Simulation summary

## orthorhombic RbCu5Se3 (Pmma)
Kwant, on bands from HSE06 with spin-orbit coupling results
forward-bias peak tunneling current: 2.03 log₁₀ of A/cm²
zero-bias specific tunnel resistance: -4 log₁₀ of Ω cm²
tunnel current density J_tun at a reverse voltage of 0.3 V: 4.8 log₁₀ of A/cm²

## orthorhombic YRh4Ge2 (Pnma), (211) facet
DFT (r2SCAN) results
E_surf: 1.79 J/m^2

## orthorhombic Rb2PdO2 (Immm), (001) facet
DFT (r2SCAN) results
ionization potential (IP): 1.05 eV

## tetragonal ordered CdTe0.2S0.8 (I-4)
r2SCAN+rVV10 results
B0: 58 GPa

## orthorhombic V3GeC (Cmcm), (130) facet
DFT (r2SCAN) results
E_surf: 1.77 J/m^2

## monoclinic Sr3Ge2As4 (P21/c)
r2SCAN+rVV10 results
lowest zone-center optical phonon frequency: 39 cm⁻¹
highest Γ-point phonon frequency including LO–TO splitting: 281 cm⁻¹
maximum principal static relative permittivity: 17.0

## tetragonal RuRh2 (I4/mmm)
DFT (r2SCAN) results
ΔEf: 0.00 eV per atom

## cubic ordered In0.25Ga0.75Sb (P-43m)
r2SCAN+rVV10 with the gap of HSE06, with independent particles results
imaginary refractive index k of the film at 365 nm: 1.81
n (film, λ = 365 nm): 4.07

## tetragonal NbW7 (P4/mmm)
DFT (r2SCAN) results
ΔEf: -0.04 eV per atom

## tetragonal Li3TiIn4 (P4/mmm), (102) facet
DFT (r2SCAN) results
E_surf: 0.78 J/m^2

## rhombohedral Sr2CuGa (R3m)
DFT-PBEsol results
smallest principal value of the phonon-limited resistivity tensor at room temperature: 45.43 uOhm cm
electrical resistivity anisotropy ratio (max/min): 1.00
electron-phonon resistivity at 77 K in the Ziman approximation: 9.28 uOhm cm
phonon-limited TCR at room temperature: 0.346 % per K
electron mean free time in the Drude model at room temperature: 11.6 fs
plasma frequency (PBEsol): 3.04 eV

## rhombohedral HgGaSbTe (R3m), (11-20) facet
DFT (r2SCAN) results
ionization potential (IP): 4.91 eV